Simulation summary

HfPd intermetallic (space group P4/nmm) (+3% isotropic strain within the (110) plane) was studied in PET-OMat-S (machine-learned potential), where its V/N equals 19.1 Å3/atom.

VAu₃ intermetallic (space group Pm3̄m) (up-up-down-down antiferromagnetic order) was studied in WC, where its magnetic moment per atom equals 0.00 Bohr magnetons per atom.